We ran DFT-r2SCAN on the Mg-Ni-Sn compound MgNiSn2 (space group Cmmm) and found that its interband ε2 (0.5 eV) is 26, its interband ε2 (0.75 eV) is 23, its interband ε2 (1 eV) is 24, its interband ε2 (1.25 eV) is 27, its interband ε2 (1.5 eV) is 27 and its interband ε2 (2 eV) is 23.